Calculations on substitutional As on the O site (As<sub>O</sub>) in m-HfO<sub>2</sub> (threefold-coordinated O site, charge state +1, As relaxed off-site into an interstitial–vacancy-like configuration) with DFT (r2SCAN) yield a distance from As to Hf (the 3rd nearest Hf among the neighbors of As and of its starting site) of 3.17 Å and a stretching force constant between As and Hf (the 3rd nearest Hf among the neighbors of As and of its starting site) of 0.9 eV/Å².